- gaseous SiHMeCl2, name: dichloro(methyl)silane: binary-encounter-Bethe (BEB) theory on G0W0 levels//ωB97X-D3(BJ) (remark: not checked against measurements) electron-impact ionization rate coefficient (Maxwellian electrons, kT = 2 eV) 1.9e-16 m³/s, electron-impact ionization rate coefficient (Maxwellian electrons, kT = 3 eV) 2.1e-15 m³/s, electron-impact ionization rate coefficient (Maxwellian electrons, kT = 5 eV) 1.6e-14 m³/s, electron-impact ionization rate coefficient (Maxwellian electrons, kT = 10 eV) 9e-14 m³/s
- gaseous Mn(NH2)(CO)3, name: amidotricarbonylmanganese: binary-encounter-Bethe (BEB) theory on G0W0 levels//ωB97X-D3(BJ) (remark: not checked against measurements) electron-impact ionization rate coefficient (Maxwellian electrons, kT = 2 eV) 4.8e-16 m³/s, electron-impact ionization rate coefficient (Maxwellian electrons, kT = 3 eV) 3.2e-15 m³/s, electron-impact ionization rate coefficient (Maxwellian electrons, kT = 5 eV) 1.9e-14 m³/s, electron-impact ionization rate coefficient (Maxwellian electrons, kT = 10 eV) 9.7e-14 m³/s
- gaseous TiCl3(OiPr), name: trichloro(isopropoxo)titanium: binary-encounter-Bethe (BEB) theory on G0W0 levels//ωB97X-D3(BJ) (remark: not checked against measurements) electron-impact ionization rate coefficient (Maxwellian electrons, kT = 2 eV) 3.6e-16 m³/s, electron-impact ionization rate coefficient (Maxwellian electrons, kT = 3 eV) 3.7e-15 m³/s, electron-impact ionization rate coefficient (Maxwellian electrons, kT = 5 eV) 2.8e-14 m³/s, electron-impact ionization rate coefficient (Maxwellian electrons, kT = 10 eV) 1.6e-13 m³/s
- gaseous BMe2(dmp), name: (3-dimethylaminopropyl)dimethylborane: binary-encounter-Bethe (BEB) theory on G0W0 levels//ωB97X-D3(BJ) (remark: not checked against measurements) electron-impact ionization rate coefficient (Maxwellian electrons, kT = 2 eV) 5.9e-16 m³/s, electron-impact ionization rate coefficient (Maxwellian electrons, kT = 3 eV) 5e-15 m³/s, electron-impact ionization rate coefficient (Maxwellian electrons, kT = 5 eV) 3.4e-14 m³/s, electron-impact ionization rate coefficient (Maxwellian electrons, kT = 10 eV) 1.8e-13 m³/s
- gaseous InMe(OAc), name: (acetato)(methyl)indium: binary-encounter-Bethe (BEB) theory on G0W0 levels//ωB97X-D3(BJ) (remark: not checked against measurements) electron-impact ionization rate coefficient (Maxwellian electrons, kT = 2 eV) 5.1e-16 m³/s, electron-impact ionization rate coefficient (Maxwellian electrons, kT = 3 eV) 3.4e-15 m³/s, electron-impact ionization rate coefficient (Maxwellian electrons, kT = 5 eV) 2e-14 m³/s, electron-impact ionization rate coefficient (Maxwellian electrons, kT = 10 eV) 1e-13 m³/s
- gaseous AsH2(NHtBu), name: (tert-butylamino)arsine: binary-encounter-Bethe (BEB) theory on G0W0 levels//ωB97X-D3(BJ) (remark: not checked against measurements) electron-impact ionization rate coefficient (Maxwellian electrons, kT = 2 eV) 5.3e-16 m³/s, electron-impact ionization rate coefficient (Maxwellian electrons, kT = 3 eV) 4.2e-15 m³/s, electron-impact ionization rate coefficient (Maxwellian electrons, kT = 5 eV) 2.7e-14 m³/s, electron-impact ionization rate coefficient (Maxwellian electrons, kT = 10 eV) 1.4e-13 m³/s
- gaseous RhCl2(OH), name: dichloro(hydroxo)rhodium: binary-encounter-Bethe (BEB) theory on G0W0 levels//ωB97X-D3(BJ) (remark: not checked against measurements; a ground state's spin is unsure) electron-impact ionization rate coefficient (Maxwellian electrons, kT = 2 eV) 3.4e-16 m³/s, electron-impact ionization rate coefficient (Maxwellian electrons, kT = 3 eV) 2.9e-15 m³/s, electron-impact ionization rate coefficient (Maxwellian electrons, kT = 5 eV) 2e-14 m³/s, electron-impact ionization rate coefficient (Maxwellian electrons, kT = 10 eV) 1e-13 m³/s
- gaseous TiCl3I, name: trichloroiodotitanium: binary-encounter-Bethe (BEB) theory on G0W0 levels//ωB97X-D3(BJ) (remark: not checked against measurements) electron-impact ionization rate coefficient (Maxwellian electrons, kT = 2 eV) 4.6e-16 m³/s, electron-impact ionization rate coefficient (Maxwellian electrons, kT = 3 eV) 4.2e-15 m³/s, electron-impact ionization rate coefficient (Maxwellian electrons, kT = 5 eV) 2.8e-14 m³/s, electron-impact ionization rate coefficient (Maxwellian electrons, kT = 10 eV) 1.4e-13 m³/s